| crystal | system | method | density of states within about 0.4 eV of the Fermi energy [states/eV per atom] |
|---|---|---|---|
| cubic Laves phase CaRh2 | Ni_Rh center, 1 in every 16 substituted | r²SCAN+rVV10 | 0.867 |